Formula	Space group	Method	Remark	Result
Al2 Ca1 Mg1 Pt2	#164	MS2	doubtful	N(E) within ~0.4 eV of EF 0.375 states/eV per atom
Na10LiCuAs4	P2/m	optPBE-vdW	doubtful: it includes the strain energy of another functional's geometry	mixing energy relative to Na5CuAs2 and Na5LiAs2 in the R-3m structure 1.258 meV per atom